Calculated properties

monoclinic IGZO [P2/m, monoclinic], substitutional Al impurity at the Zn site complexed with a substitutional Li impurity at the Zn site (AlZn–LiZn), Ga and Zn ordered in rows, charge +1, spin 1/2, about C1 symmetry, nucleus: Ga with 4 O at 1.84 to 1.89 Å, 2.63 Å from the atom with the most spin by HSE06 -> ⁶⁹Ga quadrupole coupling constant -8.64 MHz, asymmetry parameter η 0.76, atomic spin population (Voronoi partitioning) -0.005 electrons, PAW-sphere s spin population of the atom -0.003 electrons, p-orbital spin population in the atom's PAW sphere -0.005 electrons, d-orbital spin population in the atom's PAW sphere 0.001 electrons
H interstitial in amorphous In-Sn-Zn-O (In:Sn:Zn = 4:1:1), 150-atom cell, configuration 3 by r2SCAN (remark: a learned potential made the glass; not checked against measurements; the RPA puts such levels lower in energy) -> (+1/-1) CTL below the CBM (minimum-energy site for each charge, hydridic H only at -1) -1.51 eV
amorphous indium gallium zinc oxide with an atomic ratio of In:Ga:Zn = 2:3:1, O atom (bonded to 2 Ga and 2 Zn; 3.00 Å from the defect) at an O vacancy with one H 2.0 Å away (charge -1; as H on metal; the missing O was bonded to 1 In and 2 Ga; the metals nearest to the vacant site are In at 1.5 Å, Ga at 2.0 Å, Ga at 2.6 Å, Zn at 3.3 Å and Ga at 3.4 Å) by r2SCAN (remark: not checked against measurements; a learned potential made the glass; it may ionize in a larger cell; metals trap two of the electrons, and in HSE06 such forms are almost never as stable as charge +1; without the cell's charged background, about 0.2 eV higher per unit of positive charge; with the core hole its sign may differ) -> O 1s binding energy shift in the initial-state approximation, relative to the O mean in the pristine film 0.10 eV, change in the atom's initial-state O 1s binding energy on introducing the defect 0.00 eV
gas-phase protolysis Ru(CH2CHCH2)2(cod) + HI → Ru(CH2CHCH2)(cod)I + CH3CHCH2, cod: 1,5-cyclooctadiene by ωB97X-D3(BJ) -> molar reaction entropy ΔrS at T = 298 K and p = 1 bar 66.0 J/(mol K), ΔZPE of reaction 5.6 kJ mol⁻¹
baddeleyite (zirconia), substitutional F impurity at the O site complexed with a substitutional Y impurity at the Zr site (FO–YZr), charge +1, spin 1/2, on the O site with 3 Zr at a mean 2.09 Å, about C1 symmetry, nucleus: Zr with 7 O at 2.06 to 2.27 Å, 4.3 Å from the atom with the most spin by HSE06 -> CQ(⁹¹Zr) -32.8 MHz, asymmetry parameter η 0.20, atomic spin population (Voronoi partitioning) 0.000 electrons, d-orbital spin population in the atom's PAW sphere -0.001 electrons
one fluorine atom introduced into the amorphous Ti37Al27C36 structure, without quantum tunnelling, averaged across cells by RPBE + harmonic transition-state theory on rescaled r²SCAN geometries and vibrations (remark: not checked against measurements; a site's energy may be too low, if the glass itself settled; a cell of the glass isn't fully settled; the settled glass's own saddles weren't calculated, which makes the barrier unsure; a most stable site has a host atom moved to another place, and a lower one may have been missed; the glass itself settled at a site, which makes this unsure; for H in metallic glasses such barriers are mostly above the measured ones; a learned potential made the glass; may be off by several orders of magnitude) -> lg(D/(m²·s⁻¹)) at 25 °C -30.9, lg(D/(m²·s⁻¹)) at 100 °C -26.1
reaction Cu(iPr-amd)* → Cu* + iPr-amd* on Al-terminated θ-CuAl2(001) precovered with 2.7 CH3CH(CH2)CH3 per nm², 1.83 nm² cell, iPr-amd: N,N'-diisopropylacetamidinate by harmonic transition-state theory on r²SCAN+rVV10//rev-vdW-DF2 (remark: the same calculation in rev-vdW-DF2 missed its lab check on clean surfaces' barriers; the surface itself rearranges; counts from the reactant's rearranged layer; the search may have missed a lower arrangement of the layer; may be too fast, as any rise to the separated fragments isn't counted) -> log10(reaction probability per collision from the gas) at 300 °C, site blocking by the layer ignored 0.0
H-terminated Si(001)-(2×1) with rebonded SB steps, reaction Ge2H6(g) + H* → GeH3* + GeH4(g) (exchange with a surface group; the molecule's Ge atom gives one of its own H atoms to the leaving group, and takes the surface's) at a surface Si atom that is rebonded to a step, A = 4.73 nm² per surface cell by transition-state theory on ωB97M-V//r²SCAN+rVV10 with a CCSD(T) cluster correction (remark: not checked against measurements) -> log10(rate/s⁻¹) per free site from the gas at 1 Torr, 400 °C -6.1, log10(rate/s⁻¹) per free site from the gas at 1 Torr, 600 °C -3.9, log10(rate/s⁻¹) per free site from the gas at 1 Torr, 800 °C -2.4, log10(rate/s⁻¹) per free site from the gas at 1 Torr, 1000 °C -1.4, log10 k_ads→TS (k in s⁻¹) at 400 °C 0.9, log10 k_ads→TS (k in s⁻¹) at 600 °C 3.8
a shorted capacitor of polar (Pca21) Hf0.5Zr0.5O2 (001) between N-ended HfN(111) electrodes, 8 cation planes thick, ordered alloy, rock-salt HfN strained to fit the film, abrupt single-domain model, polarization counted from cubic fluorite, at the interface that the polarization points toward by r²SCAN+rVV10 (remark: not checked against measurements; the electrode is strained by up to 5.3%; an electrode reconstructed; the film reconstructed here) -> areal density of Hf(film)–N(electrode) contacts 2.5 per nm², d_min(Hf_film–N_electrode) 2.04 Å, mean interfacial bond length between film Hf and electrode N 2.04 Å, areal density of Zr(film)–N(electrode) contacts 2.5 per nm², d_min(Zr_film–N_electrode) 2.07 Å, mean interfacial bond length between film Zr and electrode N 2.20 Å
Cu substituting for Mo at the coincidence interface of tetragonal MoSi2(110) with Ti(0001), one solute atom per 0.71 nm², matched at 4:9 surface cells, rotated by 0.1°, Ti strained by 2.8% and 2.5% by r2SCAN (remark: not checked against measurements; an idealized interface, with no sites tried inside the Ti) -> solute binding energy at the most stable site relative to a substitutional site in bulk MoSi2, negative if bound -2.61 eV
dissociation of adsorbed AlH(CH3)2 into adsorbed AlH(CH3) and CH3 on the Al/Sc-terminated Al3Sc(111) surface bearing 8.6 Cl atoms per nm², in-plane cell area 1.16 nm² by harmonic transition-state theory on rev-vdW-DF2 (remark: this method missed its lab check on clean surfaces' barriers; an adsorbed state may be short-lived) -> log₁₀(k_−1/s⁻¹), reverse step, per site with θ = 1 for each reacting adsorbate, T = 300 °C 2.9
amorphous HfO2 with 6.7 OH per nm², surface Hf atom (bonded to 6 O, and to N of the adsorbate; 1.5 Å below the adsorbate-free surface's top heavy atom) beside reacted Al(NMe2)3 (turned into C6H19AlN3 (with H from the slab, on Hf and O)), coverage 0.84 per nm² by r²SCAN ΔSCF on r²SCAN+rVV10 geometries (remark: its lab check passed, but had no case like this; one small patch, and a learned potential made the glass; its calibration, in a metal, may not carry over; other products may be lower; less sure for a transition metal in a compound) -> Hf 4f7/2 core ionization energy (relative to the vacuum level of the surface with no adsorbate, calibrated using one experimental peak) 21.11 eV
B interstitial at the coincidence-site interface between Si-terminated CoSi2(111) and Ta-terminated WC-type TaN(0001), interfacial solute density of one atom per 0.86 nm², 7:12 surface cells in coincidence at 10.9°, TaN side strained by -2.2% and -2.2% by RPBE (remark: not checked against measurements; an idealized interface, with no sites tried inside the TaN; it's nearly two separate defects in one place) -> segregation energy from its most stable form, which pushes one Co off its site into an interstice, in bulk CoSi2 (negative if bound) (most stable site) -1.09 eV
a shorted capacitor of tetragonal (P4mm) PbZr0.5Ti0.5O3 (001) between Co-ended CoAl(001) electrodes, 17 cation planes thick, ending in (Zr,Ti)O2, ordered alloy, CsCl-type CoAl strained to fit the film, abrupt single-domain model by PBEsol with a finer k-mesh on r²SCAN+rVV10 geometries (remark: the same calculation in r2SCAN+rVV10 missed its lab check; sensitive to spin; a band edge is near the Fermi level in r2SCAN+rVV10, so carriers may spill into the film; includes any change in the interface's bonding) -> n-type SBH difference between polarization states (away from minus toward the electrode) 1.16 eV
GaN(0001) terminated by OH on 75 % and H2O on 25 % of the top-layer Ga atoms, recoil ejection of Ga(OH) from the surface, Ga(OH) launched as a whole along the outward normal, its Ga having 3 bonds to surface N and lying 2.34 Å below the outermost atom, 1.05 nm² surface cell, T = 0 K by RPBE on r²SCAN geometries (remark: not checked against measurements) -> unrelaxed binding energy of Ga(OH) (cost of removal as a neutral unit, all atoms fixed) 5.57 eV
amorphous In-Ga-Zn oxide (In:Ga:Zn = 1:4:1), O atom (bonded to 1 In and 2 Ga; 3.50 Å from the defect) at interstitial H (charge -1; as a hydroxyl; nearest metals Ga at 2.4 Å, Ga at 2.5 Å, In at 2.5 Å, Ga at 3.3 Å and Ga at 3.5 Å) by HSE06 on r²SCAN geometries (remark: such values missed their lab check; a learned potential made the glass; the structure isn't a minimum in HSE06; metals trap two of the electrons, and in HSE06 such forms are almost never as stable as charge +1; includes a lasting rearrangement of the glass) -> C_Q(¹⁷O) 5.78 MHz
O_i near the o-Hf0.5Zr0.5O2(100)/a-SiO2 interface, 0.8 Å into the amorphous SiO2 from interface 2, bonded to 1 O + 1 Si at charge +2, bonded to 1 Hf + 2 Si at charge -2, Fermi level at the VBM of orthorhombic Hf0.5Zr0.5O2, against O2 molecules by r2SCAN (remark: one site in one model; not checked against measurements) -> defect formation energy in charge state +1 -0.30 eV, defect formation energy in charge state 0 0.39 eV, defect formation energy in charge state -1 2.76 eV
clean p(2×2)-reconstructed Si0.5Ge0.5(100) surface with asymmetric dimers, C atom (in CH3In; bonded to 3 H and In) of reacted InMe3 (split into CH3In (on Ge and Si), CH3 (on Ge) and CH3 (on Si)), at a coverage of 0.82/nm² by r²SCAN on r²SCAN+rVV10 geometries (remark: one random arrangement of the alloy; other products may be lower) -> ground-state Bader charge of C -0.37 e, C Bader charge (core-hole state, incl. hole charge) -1.23 e, screening electrons gained by the adsorbate with the core hole (Bader count, which overstates charge transfer) 0.48
cubic iridium [Fm-3m, cubic], palladium replacing iridium at the pure edge (1/2)⟨110⟩ dislocation, Burgers vector b = 1/2⟨110⟩, ξ = ⟨112⟩, glide on (111), linear defect density of 1 per 9.4 Å by RPBE on PBEsol geometries (remark: the same calculation in r2SCAN missed its lab check in other metals) -> segregation energy to the dislocation, sign chosen so that positive means attraction 0.48 eV
reaction Rh(EtCp)(cod)* → Rh(EtCp)* + cod* on Rh(211) precovered with 11.2 H per nm², 1.78 nm² cell, cod: 1,5-cyclooctadiene by RPBE//rev-vdW-DF2 (remark: the barrier may be too high, as the path starts above the reactants' lowest state; a lower path, on which other bonds change too, may exist; DFT didn't follow the whole path) -> Ea,app (from the gas-phase reactant) 3.00 eV
the reaction Ru(C2H5)Cp(CO)* → Ru(C2H5)(Cp)* + CO* on Ru(10-15) by rev-vdW-DF2 (remark: this method missed its lab check; an adsorbate's ring lies on the surface, and has nearly left its metal) -> activation energy (Ea) relative to the adsorbed reactant state 0.10 eV
α-Al2O3 [R-3c], La on Al's site next to interstitial O, charge +1, spin 1/2, about C1 symmetry, nucleus: O with 3 Al at 1.84 to 1.95 Å and 1 La at 2.52 Å, 3.34 Å from the atom with the most spin by PBEsol on HSE06 geometries -> isotropic part of the ¹⁷O hyperfine tensor -13.8 MHz, ¹⁷O anisotropic hfi parameter (A∥ − a)/2 -13.2 MHz, nuclear quadrupole coupling constant of ¹⁷O 2.13 MHz, atomic spin population (Voronoi partitioning) 0.082 electrons
hexagonal lanthanum oxide [P-3m1, trigonal], substitutional Sr impurity at the La site complexed with H at an interstitial site (Sr_La–H_i), charge -1, spin 1/2, about Cs symmetry, nucleus: La with 7 O at 2.32 to 2.77 Å, 4.78 Å from the atom with the most spin, mean of 2 alike by PBEsol on HSE06 geometries (remark: this charge is never the stable one) -> atomic spin population (Voronoi partitioning) 0.006 electrons
amorphous In-Zn oxide (In:Zn = 1:5), mean spectrum of 8 random O atoms, defect-free, quenched sample 4, 1 eV broadening, energy scale calibrated to ZnO's measured peak by r²SCAN with half a core hole (remark: not checked against measurements; a learned potential made the glass) -> O K-edge XAS peak cross-section (1st of 2 peaks) 0.95 Mb, σ_abs at O K-edge peak 2 of 2 0.91 Mb
c-boron nitride, substitutional Fe impurity at the B site (FeB), charge -1, spin 2, about D2d symmetry, nucleus: N with 4 B at 1.56 to 1.59 Å, 3.0 Å from the atom with the most spin, mean of 8 alike by r²SCAN on HSE06 geometries -> e²Qq/h (¹⁴N) -0.19 MHz, atomic spin population (Voronoi partitioning) 0.006 electrons
(101) surface of α-cristobalite SiO2 with 4.9 Q³ silanols/nm², band of the umbrella of CH3 bonded to N (one mode per cell) at the reacting site after the step O-HfCl3* + MeNH2 → O-HfCl2(NHMe)* + HCl (earlier: HfCl4 binds at O-H and loses Cl as HCl), in-plane cell area of 1.6 nm² by rev-vdW-DF2 (remark: such values missed their lab check in r2SCAN+rVV10; the product may have lower forms) -> harm. freq. 1406 cm⁻¹
oxidation of the Ge-Ge bond in the Ge(GeH3)3-GeH3 cluster (a model for germanium) by H2O2 in the presence of HCl in aqueous medium, 1 mol dm⁻³ preassociated etchant, 3 further water molecules treated explicitly, oxidation in one elementary step by ωB97M-V/SMD//B3LYP-D4 (remark: this method missed its lab check; the change with temperature is unreliable; probably too high, as this functional overestimates saddles with a long O-O bond; ωB97M-V's barriers for Ge and SiGe are far above those from measured etch rates) -> activation free energy at 80 °C (largest rise from the reactants or any earlier minimum) 155.5 kJ mol⁻¹, log10 of the Eyring rate constant per bond (s⁻¹) at 80 °C and 1 M preassociated etchant -10.1
oxygen-vacancy–nitrogen complex near the interface of an amorphous HfO2 film on amorphous Al2O3, 0.1 Å into the a-Al2O3 from interface 1 by HSE06 (remark: one site in one model) -> net magnetic moment (spin only) in charge state +4 1 μ_B, d_min of the N atom (bond to O, q = +4) 1.289 Å, IAO charge on the nitrogen atom (q = +4) 0.10 e, Hirshfeld spin population of the most spin-polarized atom, N, charge state +4 0.49 μ_B
reaction MoH2Cp2* → MoH2(cyclo[CCHCHCHCH])(Cp)* + H* on Mo(111) by harmonic transition-state theory on RPBE//rev-vdW-DF2 (remark: it probably has a faster way to split; only an estimate, as no saddle converged; further bonds break past the saddle) -> base-10 logarithm of the reactive sticking coefficient at 300 °C 0.0
zircon-type ZrSiO4, Au at an interstitial site (Au_i) by DD-RSH-CAM (remark: the guest may have taken a host atom's site) -> distance between Au and its nearest neighbor Si in the -1 charge state 2.30 Å
pristine (10-10) facet of β-phase Si3N4, surface N atom (bonded to 3 Si; 2.0 Å below the adsorbate-free surface's top heavy atom; N-Si 1.75 to 1.77 Å) beside intact adsorbed Hf(NMe2)4, at a coverage of 0.76/nm² by r²SCAN ΔSCF on r²SCAN+rVV10 geometries (remark: its lab check passed, but had no case like this; at best metastable, as a reacted form is lower; a bond of the surface opens) -> N 1s core ionization energy (relative to the vacuum level of the surface with no adsorbate, calibrated using one experimental peak) 403.29 eV, nitrogen 1s core-electron binding energy shift (ΔCEBE) from the same level in the substrate -0.22 eV, initial-state contribution to the N 1s core-level shift relative to the substrate peak 0.02 eV, final-state component of the N 1s CLS (referenced to the substrate line) -0.24 eV
reaction Ta((CH3)3CN)(N(CH3)2)(NH2)* → Ta((CH3)3CN)(HN(CH3)2)(NH)* on N-terminated ε-TaN(10-11) by rev-vdW-DF2 (remark: this method missed its lab check) -> activation energy (Ea) relative to the adsorbed reactant state 1.41 eV